First-principles data

At the PBE+D3(BJ) level, hexagonal ReSSe (P-6m2) shows a density of states N(E) averaged over approximately E<sub>F</sub> ± 0.2 eV of 0.826 states/eV per atom, a VRH shear modulus G of 29.84 GPa, a VRH Young's modulus of 70.33 GPa, a c<sub>11</sub> of 82.02 GPa, a c<sub>12</sub> of -5.67 GPa and a c<sub>13</sub> of 26.86 GPa.
According to GGA-PBE, hexagonal W<sub>2</sub>CO (P-6m2) (in the Nb<sub>2</sub>CO lattice) has a density of states N(E) averaged over approximately E<sub>F</sub> ± 0.2 eV of 0.443 states/eV per atom and an average v<sub>F</sub> of 5.360 10⁵ m/s.
According to r²SCAN, tetragonal CaAgNiP<sub>2</sub> (I-4m2) has a density of states N(E) averaged over approximately E<sub>F</sub> ± 0.2 eV of 0.251 states/eV per atom.
According to GGA-PBE, ReNi4 (I4/m) (remark: doubtful) has a density of states N(E) averaged over approximately E<sub>F</sub> ± 0.2 eV of 0.590 states/eV per atom.
At the revTPSS level, B1 ZnSe shows a density of states N(E) averaged over approximately E<sub>F</sub> ± 0.2 eV of 0.230 states/eV per atom and an average v<sub>F</sub> of 4.903 10⁵ m/s.
At the SCAN level, monoclinic Na<sub>4</sub>NiPdAs<sub>4</sub> (C2/m) shows a density of states N(E) averaged over approximately E<sub>F</sub> ± 0.2 eV of 0.154 states/eV per atom.
At the GGA-PBE level, monoclinic ordered Cs<sub>0.5</sub>Rb<sub>0.5</sub>Fe<sub>2</sub>As<sub>2</sub> (C2/m) (FM ordering) shows a density of states N(E) averaged over approximately E<sub>F</sub> ± 0.2 eV of 0.821 states/eV per atom, a spin polarisation in the vicinity of the Fermi level of -65.09 % and a maximum atom-resolved spin moment of 0.885 μB.
At the LDA level, cubic SrVO<sub>3</sub> (Pm-3m) ((110) plane strained biaxially by -1%) shows a density of states N(E) averaged over approximately E<sub>F</sub> ± 0.2 eV of 0.330 states/eV per atom.
According to GGA-PBEsol, monoclinic Hf<sub>2</sub>ZrNiSi<sub>4</sub> (Pm) ([010] axis strained uniaxially by -1%) has a density of states N(E) averaged over approximately E<sub>F</sub> ± 0.2 eV of 0.502 states/eV per atom, an E<sub>strained</sub> − E<sub>unstrained</sub> of 0.712 meV per atom and a σ<sub>uniaxial</sub> (tensile > 0) of -1.403 GPa.
According to GGA-PBE, TiBiSc2O6 (R32, no. 155) (at 4 GPa) (remark: doubtful) has a density of states N(E) averaged over approximately E<sub>F</sub> ± 0.2 eV of 0.280 states/eV per atom and a spin polarisation in the vicinity of the Fermi level of 31.01 %.
According to revPBE, a sheet of TaSnSe4 has a density of states N(E) averaged over approximately E<sub>F</sub> ± 0.2 eV of 0.264 states/eV per atom.
According to LDA, B8 BeTe has a density of states N(E) averaged over approximately E<sub>F</sub> ± 0.2 eV of 0.152 states/eV per atom and an average v<sub>F</sub> of 5.409 10⁵ m/s.
At the GGA-PBEsol level, rhombohedral CaLu<sub>2</sub>ZrCu<sub>4</sub> (R-3m) ([0001] axis strained uniaxially by +0.75%) shows a density of states N(E) averaged over approximately E<sub>F</sub> ± 0.2 eV of 0.761 states/eV per atom.
At the GGA-PBEsol level, ScZrVMn (Pmmm) (+2.25% shear strain between [100] and [010]) (remark: not the ground state) shows a density of states N(E) averaged over approximately E<sub>F</sub> ± 0.2 eV of 1.404 states/eV per atom, an average v<sub>F</sub> of 2.358 10⁵ m/s, a spin polarisation in the vicinity of the Fermi level of -33.53 %, a maximum atom-resolved spin moment of 1.733 μB, an E<sub>strained</sub> − E<sub>unstrained</sub> of 0.951 meV per atom and a shear stress τ of 0.850 GPa.
According to GGA-PBE, CoAl4 (Ccce) has a density of states N(E) averaged over approximately E<sub>F</sub> ± 0.2 eV of 0.663 states/eV per atom.
According to GFN1-xTB (tight binding), Ge3SiC2 (P3m1) (at 2 GPa) has a density of states N(E) averaged over approximately E<sub>F</sub> ± 0.2 eV of 0.316 states/eV per atom.
According to GGA-PBEsol, a sheet of VOCl has a density of states N(E) averaged over approximately E<sub>F</sub> ± 0.2 eV of 0.810 states/eV per atom, a spin polarisation in the vicinity of the Fermi level of 99.98 % and a maximum atom-resolved spin moment of 1.797 μB.
At the GGA-PBE level, orthorhombic ordered Hf<sub>0.5</sub>Zr<sub>0.5</sub>TaSi<sub>2</sub> (Pmm2) shows a density of states N(E) averaged over approximately E<sub>F</sub> ± 0.2 eV of 0.449 states/eV per atom.
At the GGA-PBEsol level, trigonal W<sub>2</sub>MoCrN<sub>4</sub> (P-3m1) (-3% [0001] uniaxial strain, lateral dimensions fixed) (remark: doubtful: the average over energy may be far from the value at the Fermi level itself, and can even change the other way) shows a density of states N(E) averaged over approximately E<sub>F</sub> ± 0.2 eV of 0.435 states/eV per atom.
According to GGA-PBEsol, hexagonal Be<sub>5</sub>Zr (P6/mmm) has a density of states N(E) averaged over approximately E<sub>F</sub> ± 0.2 eV of 0.254 states/eV per atom, an unscreened plasma energy averaged over polarisation directions of 3.437 eV, an ω<sub>p</sub> (basal plane) of 3.392 eV, a c-axis Drude plasma frequency of 3.525 eV, an orientation-averaged ρλ product of 19.75 10⁻¹⁶ Ω m² and a resistivity–mean free path product in the basal plane of 20.13 10⁻¹⁶ Ω m².
At the GGA-PBE level, rhombohedral Bi<sub>2</sub>RuFeO<sub>6</sub> (R3) (+1.6% [0001] uniaxial strain, lateral dimensions fixed) (remark: doubtful) shows a density of states N(E) averaged over approximately E<sub>F</sub> ± 0.2 eV of 0.672 states/eV per atom, a spin polarisation in the vicinity of the Fermi level of 1.42 % and an E<sub>strained</sub> − E<sub>unstrained</sub> of 0.751 meV per atom.
At the LDA (VWN) level, orthorhombic HfZrTiN<sub>3</sub> (Imm2) shows a density of states N(E) averaged over approximately E<sub>F</sub> ± 0.2 eV of 0.397 states/eV per atom.
According to LDA, monoclinic AgCu<sub>5</sub>Sn<sub>2</sub> (Pm) ((001) plane strained biaxially by -0.5%) has a density of states N(E) averaged over approximately E<sub>F</sub> ± 0.2 eV of 0.258 states/eV per atom, an E<sub>strained</sub> − E<sub>unstrained</sub> of 0.371 meV per atom and an average of the two in-plane principal stresses (tension taken as positive) of -0.701 GPa.
At the r²SCAN level, tetragonal SrAl<sub>4</sub> (I4/mmm) ([001] axis strained uniaxially by -3%) shows a density of states N(E) averaged over approximately E<sub>F</sub> ± 0.2 eV of 0.243 states/eV per atom.
According to GGA-PBEsol, WMo (Imma) (+2.4% uniaxial strain along [010]) has a density of states N(E) averaged over approximately E<sub>F</sub> ± 0.2 eV of 0.540 states/eV per atom, an E<sub>strained</sub> − E<sub>unstrained</sub> of 9.939 meV per atom and a σ<sub>uniaxial</sub> (tensile > 0) of 8.420 GPa.
According to GGA-PBEsol, orthorhombic VSnS<sub>4</sub> (Cmmm) (under 1.5 GPa pressure) has a density of states N(E) averaged over approximately E<sub>F</sub> ± 0.2 eV of 0.388 states/eV per atom, a spin polarisation in the vicinity of the Fermi level of 64.10 % and a maximum atom-resolved spin moment of 1.066 μB.
According to GGA-PBEsol, an atomically thin sheet of ordered Zr<sub>0.5</sub>Ti<sub>0.5</sub>SSe (ε = +2% along the shortest lattice translation, zero transverse strain) (remark: doubtful) has a density of states N(E) averaged over approximately E<sub>F</sub> ± 0.2 eV of 0.100 states/eV per atom.
At the r²SCAN level, hexagonal CuIn<sub>2</sub>SnO<sub>6</sub> (P-6m2) (under 5 GPa pressure) (remark: doubtful: the average over energy may be far from the value at the Fermi level itself, and can even change the other way) shows a density of states N(E) averaged over approximately E<sub>F</sub> ± 0.2 eV of 0.099 states/eV per atom and a spin polarisation in the vicinity of the Fermi level of -47.23 %.
According to WC, Ag2Cu3InSn2 (Pm) (at 3 GPa) has a density of states N(E) averaged over approximately E<sub>F</sub> ± 0.2 eV of 0.337 states/eV per atom.
According to r²SCAN, TaMoS4 (P-6m2) (+3.6% biaxial strain in the (0001) plane) has a density of states N(E) averaged over approximately E<sub>F</sub> ± 0.2 eV of 0.406 states/eV per atom.
According to GGA-PBE, AgAl3 (Pm-3m) has a density of states N(E) averaged over approximately E<sub>F</sub> ± 0.2 eV of 0.348 states/eV per atom, an average v<sub>F</sub> of 12.94 10⁵ m/s and an E − E(P-1) of 48.12 meV per atom.
At the LDA+SOC level, cubic ScTe (Fm-3m) (in the ScSe lattice) shows a density of states N(E) averaged over approximately E<sub>F</sub> ± 0.2 eV of 0.503 states/eV per atom and an average v<sub>F</sub> of 7.356 10⁵ m/s.